Computed values

Q: What does optB88-vdW//rev-vdW-DF2 give for the reaction WO(Cp)* → W(Cp)* + O* on W(110) (remark: this method puts whole depositions too far uphill)?
A: The reaction energy with each species adsorbed separately is -0.13 eV.

Q: What does RPBE//r2SCAN+rVV10 give for the reaction Cl* + H* → HCl(g) (recombinative desorption) at the two atoms of one dimer (Si-Cl and Si-H) on otherwise H-covered Si(001)-2×1, with one Sb atom just under the site (2.36 nm² cell) (remark: not checked against measurements)?
A: The energy of reaction to the separated products is 1.58 eV, the reaction energy to the adsorbed products, before desorption is 1.72 eV and the desorption energy of the gaseous product is -0.14 eV.

Q: What does HSE06-D3(BJ)//r2SCAN+rVV10 give for the reaction C6H5S* + H2 → PhSH + H* at a full inhibitor layer of benzenethiol (bound by PhSH + OH* → C6H5S* + H2O; 2.7 per nm²) on amorphous Al2O3 with 7.2 OH per nm² (1.11 nm² cell) (remark: r2SCAN+rVV10 missed its lab check on layers' densities and losses; one patch of a glass that a learned potential made; the reference surface relaxed to a lower form; the slab has a lower form)?
A: The reaction energy to the adsorbed products, relative to the separated reactants is 0.72 eV, the reaction energy from the separated reactants to the separated products is 1.91 eV and the desorption energy of the gaseous by-product is 1.18 eV.

Q: What does r2SCAN on r2SCAN+rVV10 geometries give for the reaction Si-H + NH3 → Si-NH2 + H2 of one molecule with one Si-H bond in amorphous hydrogenated silicon carbonitride (a-SiCN:H) containing 39 at.% hydrogen (Si$_{36}$N$_{22}$C$_{28}$H$_{54}$ model) (at one 1.49 Å bond picked for a low product, with the attacked Si bonded to 1 H, 2 N and 1 C, and the leaving H to 1 Si) (remark: the same calculation in r2SCAN+rVV10 missed its lab check on reaction energies; the glass is a bond-switching model)?
A: The ΔE$_{rxn}$ (vs. free molecule + empty glass, by-product removed to the gas phase, negative = favourable) is -0.55 eV.

Task: estimate the rev-vdW-DF2 result for the reaction POF3* → PF3* + O* on Ir(111) precovered with 2.9 PF3 per nm² (1.03 nm² cell) (remark: not checked against measurements).
Answer: reaction energy with each species adsorbed separately -0.68 eV

Q: What does optB88-vdW//rev-vdW-DF2 give for the reaction CH2C(O)CHO* → CH2C(O)CO* + H* on Cu(111) (remark: not checked against measurements)?
A: The reaction energy with each species adsorbed separately is 0.62 eV.

Task: estimate the r2SCAN+rVV10 result for the reaction Ru(EtCp)2 → Ru(EtCp)* + EtCp* (Ru(EtCp)2 = bis(ethylcyclopentadienyl)ruthenium) at a full inhibitor layer of aniline (bound by aniline → C6H6N* + ½ H2; 2.0 per nm²), less one molecule per cell, on pristine Co(0001) (1.47 nm² of surface per supercell) (remark: not checked against measurements).
Answer: reaction energy to the adsorbed products, relative to the separated reactants -1.67 eV

Q: What does rev-vdW-DF2 give for the reaction CNH* → CN* + H* on Mo(111) (remark: not checked against measurements)?
A: The reaction energy with each species adsorbed separately is -0.64 eV.

Task: estimate the ωB97M-V//r2SCAN+rVV10 result for the reaction Ru(tmm)(CO)3 → Ru(tmm)(CO)2* + CO (Ru(tmm)(CO)3 = tricarbonyl(trimethylenemethane)ruthenium) on OH/4H-SiC(0001) (one OH on every first-layer Si) (0.98 nm² of surface per supercell) (remark: not checked against measurements; on the hexagonally stacked one of this polytype's two terraces).
Answer: reaction energy from the separated reactants to the separated products 0.81 eV

Task: estimate the r2SCAN+rVV10//rev-vdW-DF2 result for *AlClI$_2$ → *AlI$_2$ + *Cl on the Al/Sc-terminated Al$_3$Sc(111) facet (remark: this method puts whole depositions too far uphill).
Answer: reaction energy with each species adsorbed separately 0.01 eV

Task: estimate the optB88-vdW//rev-vdW-DF2 result for *CH$_3$NCH$_2$ → *CH$_2$NCH$_2$ + *H on the N/Ti-terminated TiN(100) facet (remark: not checked against measurements).
Answer: reaction energy with each species adsorbed separately 0.74 eV

Q: What does optB88-vdW//rev-vdW-DF2 give for cyclo[C(CH$_2$CH$_3$)CHCH(O)CHCH]_ads → cyclo[C(CHCH$_3$)CHCH(O)CHCH]_ads + H_ads at the ruthenium (10$\bar{1}$1) surface (remark: not checked against measurements)?
A: The reaction energy with each species adsorbed separately is -0.47 eV.

Q: What does rev-vdW-DF2 give for the reaction Al(CH2CHCH2)(C2H5)2* → Al(CH2CHCH2)(C2H5)* + C2H5* on Al/Ir-terminated IrAl(110) (remark: this method puts whole depositions too far uphill)?
A: The reaction energy with each species adsorbed separately is -0.30 eV.

Task: estimate the RPBE//r2SCAN+rVV10 result for the etch step (*Ge)GeBr3 → *GeBr + GeBr2(g) (GeBr2 leaving; once the site has reacted with 2 Br2) on Br/Ge(100)-(2×1) with Br-Ge-Ge-Br dimers (simulation box with 1.28 nm² in-plane area) (remark: not checked against measurements; includes the strain of a crowded layer; may include the relief of strain in an etched pit; other bonds change too).
Answer: reaction energy (to the adsorbed products, before desorption) -1.60 eV

Task: estimate the r2SCAN+rVV10 result for the reaction Mo(NMe2)4 → MoC8H24N4* (in which the surface's N-Si bond parts; Mo(NMe2)4 = tetrakis(dimethylamido)molybdenum) on a-Si$_3$N$_4$ with 4.3 NH$_2$/nm² and 4.3 NH/nm² (1.16 nm² of surface per supercell) (remark: not checked against measurements; a structure isn't fully relaxed; its edge-sharing tetrahedra may be unusually reactive; one patch of a glass that a learned potential made; other bonds change too; the slab has a lower form).
Answer: reaction energy to the adsorbed products, relative to the separated reactants -1.34 eV

Task: estimate the r2SCAN+rVV10 result for the reaction C2H2(g) → C2H2* (addition to dangling bonds; one C atom bonds to each site) at neighbouring atoms of two dimers in one row (bare Ge and bare Ge) on clean (001) surface of silicon with 2×1 periodicity (slab model with a 2.36 nm² lateral cell) (remark: not checked against measurements; a state with two lone dangling bonds may have a lower, spin-polarized form).
Answer: reaction energy from separated reactants to product -2.04 eV

Q: What does RPBE//rev-vdW-DF2 give for dissociation of adsorbed HN(CH$_3$)$_2$ into N(CH$_3$)$_2$* and H* on Si-terminated t-MoSi$_2$(112) (tetragonal) (remark: not checked against measurements)?
A: The reaction energy with each species adsorbed separately is -0.46 eV.

Task: estimate the RPBE//rev-vdW-DF2 result for CH$_3$C(O)CHC(CH$_2$)O(a) → CH$_2$C(O)CHC(CH$_2$)O(a) + H(a) on the Pt(111) facet (remark: not checked against measurements).
Answer: reaction energy with each species adsorbed separately 0.34 eV

Task: estimate the rev-vdW-DF2 result for the surface reaction SiCH3* + H* → CH4* + Si* on the Si-terminated tetragonal WSi2(112) surface (remark: not checked against measurements).
Answer: reaction energy with each species adsorbed separately 0.44 eV

Q: What does HSE06-D3(BJ)//r2SCAN+rVV10 give for the etch step (*Si)2(*SiH)SiF + HF(g) + HF(g) → (*Si)2SiF2 + *SiH2 + HF(g) (HF breaking the Si-Si dimer bond, with a second HF as the proton's relay) on (2×1)-reconstructed Si(100) carrying one H on every dimer atom (periodic surface cell, 1.18 nm² in area) (remark: not checked against measurements; other bonds change too)?
A: The ΔE$_{rxn}$ (separated reactants → adsorbed products, before desorption) is 0.20 eV.

Task: estimate the r2SCAN+rVV10//rev-vdW-DF2 result for the fragmentation of adsorbed SiHCH$_3$ into CH$_3$ and SiH adspecies on Si-terminated TaSi$_2$(10$\bar{1}$2) (remark: not checked against measurements; the surface itself rearranges).
Answer: reaction energy with each species adsorbed separately -0.01 eV

Q: What does RPBE//rev-vdW-DF2 give for the reaction AlH(CH3CH(CH3)O)* → Al(CH3CH(CH3)O)* + H* on Al-terminated Al3Ti(110) (remark: this method puts whole depositions too far uphill)?
A: The reaction energy with each species adsorbed separately is 0.44 eV.

Task: estimate the optB88-vdW//r2SCAN+rVV10 result for the reaction Ru(tmm)(CO)3 → Ru(tmm)(CO)2* + CO (Ru(tmm)(CO)3 = tricarbonyl(trimethylenemethane)ruthenium) at a full inhibitor layer of butylphosphonic acid (bound by BuPO3H2 + OH* → PC4H10O3* + H2O; 1.4 per nm²) on amorphous WO3 with 4.1 OH per nm² (a model of tungsten's native oxide) (1.46 nm² cell) (remark: not checked against measurements; one patch of a glass that a learned potential made).
Answer: reaction energy to the adsorbed products, relative to the separated reactants 0.34 eV and reaction energy from the separated reactants to the separated products 0.63 eV

Q: What does r2SCAN+rVV10//rev-vdW-DF2 give for the reaction Ti(CH3CH(CH3)O)4* + H* → Ti(CH3CH(CH3)O)3* + CH3CH(CH3)OH* on Si-terminated C54-TiSi2(111) (remark: this method puts whole depositions too far uphill)?
A: The reaction energy with each species adsorbed separately is 0.85 eV.